Computed values

Rb$_2$Tl$_3$GaBr$_6$ [C2/m]; r2SCAN+rVV10; conduction-band effective mass 0.50 m_e
Rb2LiPS4 [P-1]; r2SCAN+rVV10; energy above hull (E$_{hull}$) 14 meV atom⁻¹; cohesive energy of the solid 3.57 eV per atom; calculated density 2.74 g/cm3
LaAg$_2$SnSi [I4mm]; r2SCAN meta-GGA; λ at the reflectance dip 700 nm; R at the reflectance dip 45 %
cubic InAg2Er [Fm-3m]; r2SCAN meta-GGA; bare plasma frequency ω$_{pl}$ 5.18 eV; Fermi velocity v$_F$ (rms) 7.86 ×10⁵ m/s; ρλ 15.6 ×10⁻¹⁶ Ω m²
Na$_3$BiPu$_2$Te$_6$ [C2/m]; r2SCAN+rVV10; average QTAIM charge of Na 0.85 e; average QTAIM charge of Bi 0.91 e; average QTAIM charge of Pu 1.62 e; average QTAIM charge of Te -1.12 e
YCuMnTe$_3$ [Cmcm]; r2SCAN+rVV10; atomic volume 28 Å³/atom
CaMg$_2$Ga$_2$ [I4/mmm]; r2SCAN meta-GGA; bare conduction-electron plasma energy E$_p$ 5.28 eV; minimum Drude plasma frequency over polarization directions 5.03 eV; lowest plasmon energy 12.35 eV; negative of the ratio of the real to the imaginary part of the permittivity at 633 nm 0.81; solar energy absorption of an opaque layer 38 %; VLT (10 nm film) 32 %
TaRuPt$_2$ [P4/mmm]; r2SCAN meta-GGA; bulk modulus B 298 GPa
CuP$_2$O$_6$ [C2/c]; r2SCAN+U; mean Cu Bader volume 12.6 Å^3; mean P Bader volume 2.9 Å^3; mean O Bader volume 16.8 Å^3
monoclinic C12H8AgN2O4 [P21/c]; r2SCAN+rVV10; shear modulus G 8.1 GPa; elastic modulus (E) 21.6 GPa; Poisson's ratio 0.34; calculated density 2.19 g/cm3; B 15.8 GPa; A$_U$ 9.3
Mg$_8$In$_3$Sn$_2$ [Cmmm]; r2SCAN meta-GGA; bare plasma frequency ω$_{pl}$ 2.82 eV; Fermi velocity v$_F$ (rms) 5.53 ×10⁵ m/s; ρλ 37.4 ×10⁻¹⁶ Ω m²; lowest Drude plasma frequency 1.76 eV; max. plasma freq. 3.50 eV; product of bulk resistivity and mean free path (ρ$_{0λ}$) along the optimal axis 26.0 ×10⁻¹⁶ Ω m²
Ca3YB24 [Cmmm]; r2SCAN meta-GGA; L* (CIELAB colour) 57; a* coordinate in CIELAB color space -3; CIE b* -8; C* 9
K$_3$Y$_3$ZrSe$_8$ [R$\bar{3}$m]; r2SCAN+rVV10 shifted to the HSE06 gap; n$_∞$ 2.35; high-frequency dielectric constant 5.53; real part of the complex refractive index at 589 nm 2.58; long-wavelength Δn 0.189; double refraction for 589 nm light 0.307; direct absorption edge (α = 1 μm⁻¹) 2.43 eV
Mg$_6$RhIn$_2$ [P$\bar{6}$2m]; r2SCAN meta-GGA; width of the hyperbolic region 0.00 eV; average imaginary part of the interband relative permittivity (800–2500 nm) 50
Ti8C2N3 [C2/m]; r2SCAN meta-GGA; L* (CIELAB colour) 77; a* coordinate in CIELAB color space -1; CIE b* 6; C* 6
Hg$_2$TeI [Ima2]; r2SCAN+rVV10; Im ε$_{inter}$ at ħω = 0.5 eV 2.5; Im ε$_{inter}$ at ħω = 0.75 eV 0.78; Im ε$_{inter}$ at ħω = 1 eV 0.77; Im ε$_{inter}$ at ħω = 1.25 eV 0.98; Im ε$_{inter}$ at ħω = 1.5 eV 1.2; Im ε$_{inter}$ at ħω = 2 eV 3.8
CaAg$_2$Ge [Cm]; r2SCAN meta-GGA; atomic volume 21 Å³/atom
CuZnSe$_2$ [R3m]; r2SCAN meta-GGA; elastic stiffness constant C$_{11}$ 108 GPa; elastic stiffness constant C$_{12}$ 54.1 GPa; elastic stiffness constant C$_{13}$ 47.5 GPa; elastic stiffness constant C$_{33}$ 112 GPa; elastic stiffness constant C$_{44}$ 17.5 GPa; elastic stiffness constant C$_{14}$ -8.2 GPa
Y$_2$Pt$_6$Ge [C2/m]; r2SCAN meta-GGA; n(Y 4d) per atom summed over filled states 2.0; occupied Y 4d band center relative to the Fermi level -3.32 eV; n(Pt 5d) per atom summed over filled states 9.0; occupied Pt 5d band center relative to the Fermi level -3.51 eV; n(Ge 4s) per atom summed over filled states 1.3; occupied Ge 4s band center relative to the Fermi level -10.28 eV
Y2AgAuSe4 [P-6m2]; r2SCAN+rVV10; calculated density 5.55 g/cm3
UHg$_2$ [P6/mmm]; r2SCAN meta-GGA; n(U 6d) per atom summed over filled states 3.1; occupied U 6d band center relative to the Fermi level -2.53 eV; n(U 5f) per atom summed over filled states 3.1; occupied U 5f band center relative to the Fermi level -0.71 eV; n(Hg 5d) per atom summed over filled states 9.8; occupied Hg 5d band center relative to the Fermi level -7.88 eV
Co$_3$Bi$_2$Se$_2$ [C2/m]; r2SCAN+rVV10; atomic volume 20 Å³/atom
RhPt3Zn4 [P4/mmm]; r2SCAN meta-GGA; average QTAIM charge of Rh -0.40 e; average QTAIM charge of Pt -0.71 e; average QTAIM charge of Zn 0.63 e
La$_2$Rh$_2$Zn [Immm]; r2SCAN meta-GGA; average QTAIM charge of La 1.32 e; average QTAIM charge of Rh -1.25 e; average QTAIM charge of Zn -0.14 e
La$_2$CuAu$_3$Zn$_4$ [P$\bar{4}$m2]; r2SCAN meta-GGA; formation enthalpy -0.5 eV per atom
ZnHfN$_2$ [I$\bar{4}$2d]; r2SCAN meta-GGA; principal EFG component V$_{zz}$ at the Zn site -0.089 ×10²¹ V/m²; EFG asymmetry (Zn) 0.00; Zn quadrupolar coupling constant C$_Q$ (absolute value) 0.263 MHz; Zn NQR frequency ν$_{NQR}$ (highest line) 0.079 MHz; principal EFG component V$_{zz}$ at the Hf site -7.30 ×10²¹ V/m²; EFG asymmetry (Hf) 0.00
Hf$_2$NiC [Cmcm]; r2SCAN meta-GGA; DOS at E$_F$ 0.40 per eV per atom
Ca$_4$Au$_3$As [I4/mmm]; r2SCAN meta-GGA; bare conduction-electron plasma energy E$_p$ 4.40 eV; minimum Drude plasma frequency over polarization directions 4.33 eV; lowest plasmon energy 11.76 eV; negative of the ratio of the real to the imaginary part of the permittivity at 633 nm 0.14; solar energy absorption of an opaque layer 44 %; VLT (10 nm film) 25 %
BiHgF$_5$ [C2/c]; r2SCAN meta-GGA; energy separation ΔE to the next valence band 0.12 eV
TiV$_2$W [Fm$\bar{3}$m]; r2SCAN meta-GGA; net magnetic moment μ 0.7 μ_B/atom
Cs$_3$Ca$_2$PuO$_6$ [C2/m]; r2SCAN meta-GGA; N$_v$ at 300 K 3.4e+20 cm⁻³; spacing between the uppermost valence band and the next one of like spin 0.01 eV; energy spacing ΔE between the α- and β-spin valence-band tops 1.36 eV
Cu$_2$MnGeTe$_2$S$_2$ [C2]; r2SCAN meta-GGA; net magnetic moment μ 0.0 μ_B/atom